compound & symmetry & system & method & remark & result \\
\hline
Hf2K2O5 & Pnna & -1.5% equibiaxial strain in (001) & PBEsol & - & maximum distance from K to its first-shell neighbors 2.681 angstrom; (001) out-of-plane strain 1.618 % \\
K2Au3 & Immm & +3.6% biaxial strain in the (001) plane & r2SCAN & doubtful & maximum distance from K to its first-shell neighbors 3.979 angstrom \\
TiCoK2O4 & Pmm2 & P = 8 GPa & PBEsol & - & maximum distance from K to its first-shell neighbors 2.969 angstrom; ΔV/V -6.693 % \\
MnKS2 & C2/c & uniaxial [100] strain of +0.8% & PBE & - & maximum distance from K to its first-shell neighbors 3.535 angstrom; ⟨ε_⊥⟩ -0.220 % \\
VTaK2O6 & Amm2 & -1.5% equibiaxial strain in (001) & PBEsol & - & maximum distance from K to its first-shell neighbors 2.836 angstrom; (001) out-of-plane strain 1.106 % \\
KRbS3 & Cmc2_1 & uniaxial [001] strain of +3% & PBEsol & doubtful & maximum distance from K to its first-shell neighbors 3.755 angstrom \\
GaLi3K2O4 & P2_1/c & -0.8% equibiaxial strain in (001) & PBE & - & maximum distance from K to its first-shell neighbors 3.104 angstrom; (001) out-of-plane strain 0.543 % \\
K4Cl3Br & Pmmm & - & LDA & - & maximum distance from K to its first-shell neighbors 3.755 angstrom \\
NaK4Cl5 & C2/m & +2% equibiaxial strain in (001) & PBE & - & maximum distance from K to its first-shell neighbors 3.240 angstrom; (001) out-of-plane strain -1.364 % \\
RbK5S6 & Amm2 & - & PBE & - & maximum distance from K to its first-shell neighbors 3.356 angstrom \\
KFeSe2 & C2/c & -1.5% biaxial strain in the (001) plane & PBE & not the ground state & maximum distance from K to its first-shell neighbors 3.529 angstrom; (001) out-of-plane strain 0.649 % \\
TaCu2KSe4 & Ama2 & -1% equibiaxial strain in (010) & r2SCAN & - & maximum distance from K to its first-shell neighbors 3.872 angstrom; (010) out-of-plane strain 0.816 % \\
KH2PO3S & Cm & +3% equibiaxial strain in (100) & PBEsol & - & maximum distance from K to its first-shell neighbors 3.235 angstrom; (100) out-of-plane strain -2.669 % \\
CsKPdBr4 & Pmmm & - & PBE & - & maximum distance from K to its first-shell neighbors 3.519 angstrom \\
KSn3P3 & Pnma & -2.4% uniaxial strain along [010] & PBE & - & maximum distance from K to its first-shell neighbors 3.446 angstrom; ⟨ε_⊥⟩ 1.002 % \\
AlKSTe & Pmm2 & P = 3 GPa & r2SCAN & - & maximum distance from K to its first-shell neighbors 3.265 angstrom; ΔV/V -7.466 % \\
Pt2LaKSb2 & Pmm2 & - & PBE & - & maximum distance from K to its first-shell neighbors 3.503 angstrom \\
K2Si4O9 & P-1 & -0.8% uniaxial strain along [100] & PBEsol & - & maximum distance from K to its first-shell neighbors 3.070 angstrom; ⟨ε_⊥⟩ 0.060 % \\
KBSi2O6 & P212121 & - & r2SCAN & - & maximum distance from K to its first-shell neighbors 2.679 angstrom \\
Ag8LuKSb4 & C2/m & P = 4.5 GPa & PBE & - & maximum distance from K to its first-shell neighbors 3.822 angstrom; ΔV/V -7.096 % \\
Na2KCl3 & Immm & uniaxial [100] strain of +1% & PBEsol & - & maximum distance from K to its first-shell neighbors 3.041 angstrom; ⟨ε_⊥⟩ -0.285 % \\
potassium tritelluride & Pnma & - & PBEsol & - & maximum distance from K to its first-shell neighbors 3.878 angstrom \\
Au6KRbS4 & Cm & uniaxial [001] strain of -0.75% & PBE & - & maximum distance from K to its first-shell neighbors 4.029 angstrom; ⟨ε_⊥⟩ 0.321 % \\
Sn2LaKO6 & Amm2 & +2% equibiaxial strain in (010) & PBE & - & maximum distance from K to its first-shell neighbors 3.176 angstrom; (010) out-of-plane strain -1.221 % \\
NiNaKF4 & Fmm2 & +2% equibiaxial strain in (110) & r2SCAN & - & maximum distance from K to its first-shell neighbors 2.848 angstrom; (110) out-of-plane strain -1.614 % \\